Simulation summary

* LiCdPtSn (#216), neutral Pt monovacancy (V_Pt), supercell size: 32 atoms, reference: pure elements: r2SCAN meta-GGA defect formation energy 1.86 eV
* α-manganese monotelluride: DFT-LDA (remark: not the ground state; doubtful: it includes the strain energy of another functional's geometry) energy of formation 0.26 eV/atom; vs lab value: formation enthalpy = -111.3 kJ/mol, or -0.5768 eV/atom (NiAs type)